{"formula": "HgF₂·H₂O", "sg": "P2₁/c, no. 14", "xc": "r²SCAN with spin-orbit coupling", "proportion of Rashba-type spin texture at the CB edge calculated with r²SCAN [%]": 0.00, "valence-band-edge valley splitting calculated with r²SCAN [meV]": 0.000}
{"formula": "LaLuSe₃", "sg": "P2₁/m, no. 11", "xc": "r²SCAN with spin-orbit coupling", "proportion of Rashba-type spin texture at the CB edge calculated with r²SCAN [%]": 0.00, "valence-band-edge valley splitting calculated with r²SCAN [meV]": 0.000}
{"formula": "CaCdIn(OH)S3", "sg": "R-3m", "xc": "r²SCAN with spin-orbit coupling", "proportion of Rashba-type spin texture at the CB edge calculated with r²SCAN [%]": 0.00, "valence-band-edge valley splitting calculated with r²SCAN [meV]": 0.000}